Calculated properties

a-InGaZnO (In:Ga:Zn = 3:1:1), In atom (bonded to 5 O; 3.69 Å from the defect) at an O vacancy with one H 4.0 Å away (charge -1; as H on metal; the missing O was bonded to 2 In and 2 Zn; the metals nearest to the vacant site are Ga at 1.6 Å, In at 1.6 Å, Zn at 2.1 Å, Ga at 3.2 Å and Zn at 3.4 Å) by DFT (r2SCAN) (remark: not checked against measurements; a learned potential made the glass; it may ionize in a larger cell; metals trap two of the electrons, and in HSE06 such forms are almost never as stable as charge +1; without the cell's charged background, about 0.2 eV higher per unit of positive charge; with the core hole its sign may differ) -> In 1s XPS binding energy shift (initial-state approximation) referenced to the mean of all In sites in the defect-free film 0.30 eV, In 1s binding energy shift in the initial-state approximation, relative to the same atom without the defect -0.15 eV
a-InGaZnO (In:Ga:Zn = 3:2:1), In atom (bonded to 6 O; 3.08 Å from the defect) at interstitial H (charge -1; as H on metal; nearest metals In at 1.9 Å, In at 2.2 Å, In at 2.7 Å, In at 2.8 Å and Ga at 2.9 Å) by DFT (r2SCAN) (remark: not checked against measurements; a learned potential made the glass; usually not the lowest form at this charge; without the cell's charged background, about 0.2 eV higher per unit of positive charge; with the core hole its sign may differ) -> In 1s XPS binding energy shift (initial-state approximation) referenced to the mean of all In sites in the defect-free film 0.10 eV, In 1s binding energy shift in the initial-state approximation, relative to the same atom without the defect 0.20 eV
a-InGaO (In:Ga = 3:1), In atom (neighbours O at 2.19, 2.21, 2.21, 2.22 and 2.23 Å; H at 1.78 Å; nearest metal In at 3.11 Å; 1.78 Å from the defect) at an O vacancy with one H 3.6 Å away (charge -1; as H on metal; the missing O was bonded to 3 In and 1 Ga; the metals nearest to the vacant site are Ga at 1.3 Å, In at 1.7 Å, In at 2.6 Å, In at 2.6 Å and In at 3.7 Å) by DFT (r2SCAN) (remark: not checked against measurements; a learned potential made the glass; metals trap two of the electrons, and in HSE06 such forms are almost never as stable as charge +1; without the cell's charged background, about 0.2 eV higher per unit of positive charge; with the core hole its sign may differ) -> In 1s XPS binding energy shift (initial-state approximation) referenced to the mean of all In sites in the defect-free film 0.13 eV, In 1s binding energy shift in the initial-state approximation, relative to the same atom without the defect 0.05 eV
amorphous In-Ga oxide (In:Ga = 2:1), In atom (bonded to 6 O; 2.84 Å from the defect) at interstitial H (charge +1; as a hydroxyl; nearest metals Ga at 2.6 Å, In at 2.7 Å, In at 2.8 Å, In at 2.8 Å and Ga at 3.1 Å) by DFT (r2SCAN) (remark: not checked against measurements; a learned potential made the glass; without the cell's charged background, about 0.2 eV higher per unit of positive charge; with the core hole its sign may differ) -> In 1s XPS binding energy shift (initial-state approximation) referenced to the mean of all In sites in the defect-free film -0.07 eV, In 1s binding energy shift in the initial-state approximation, relative to the same atom without the defect 0.36 eV
a-InZnO (In:Zn = 5:1), In atom (bonded to 5 O; 2.44 Å from the defect) at interstitial H (charge +1; as a hydroxyl; nearest metals In at 2.4 Å, In at 2.6 Å, Zn at 2.8 Å, In at 2.8 Å and In at 2.8 Å) by DFT (r2SCAN) (remark: not checked against measurements; a learned potential made the glass; without the cell's charged background, about 0.2 eV higher per unit of positive charge; with the core hole its sign may differ) -> In 1s XPS binding energy shift (initial-state approximation) referenced to the mean of all In sites in the defect-free film -0.08 eV, In 1s binding energy shift in the initial-state approximation, relative to the same atom without the defect 0.35 eV
a-InGaZnO (In:Ga:Zn = 2:3:1), In atom (neighbours O at 2.08, 2.12, 2.15 and 2.30 Å; H at 1.82 Å; nearest metal Ga at 3.18 Å; 1.82 Å from the defect) at an O vacancy holding two H (charge 0; as two H on metals; the missing O was bonded to 2 In and 2 Ga; nearest metals Ga at 2.2 Å, In at 2.3 Å, In at 2.4 Å, Ga at 2.5 Å and In at 3.4 Å) by DFT (r2SCAN) (remark: not checked against measurements; a learned potential made the glass; with the core hole its sign may differ) -> In 1s XPS binding energy shift (initial-state approximation) referenced to the mean of all In sites in the defect-free film 0.00 eV, In 1s binding energy shift in the initial-state approximation, relative to the same atom without the defect -0.11 eV
amorphous In-Zn oxide (In:Zn = 2:1), In atom (bonded to 5 O; 2.19 Å from the defect) at an O vacancy (charge +2; the missing O was bonded to 2 In and 2 Zn; nearest metals Zn at 2.0 Å, In at 2.2 Å, Zn at 2.3 Å, In at 2.4 Å and In at 3.6 Å) by DFT (r2SCAN) (remark: not checked against measurements; a learned potential made the glass; includes a lasting rearrangement of the glass; without the cell's charged background, about 0.2 eV higher per unit of positive charge; with the core hole its sign may differ) -> In 1s XPS binding energy shift (initial-state approximation) referenced to the mean of all In sites in the defect-free film 0.22 eV, In 1s binding energy shift in the initial-state approximation, relative to the same atom without the defect -0.01 eV